Simulation summary

compound & symmetry & functional & density ρ [g/cm³] & energy above the lowest-energy combination of other phases [meV/atom] & crystal binding energy relative to isolated atoms [eV atom⁻¹] \\
\hline
SSb₂Se₃Sn & Pnma & r2SCAN+rVV10 & 5.50 & 18 & 3.23 \\